First-principles data

Within r2SCAN on HSE06 geometries, an interstitial F atom (F_i) in low quartz (silicon(IV) oxide) (charge 0, spin 1/2, about C1 symmetry, nucleus: Si with 4 O at 1.60 to 1.68 Å, 1.68 Å from the atom with the most spin) (remark: the isotropic part lacks core polarization) is found to have an isotropic ²⁹Si hyperfine coupling a of 31.4 MHz and an axial ²⁹Si hyperfine coupling b (A∥ = a + 2b) of -0.47 MHz.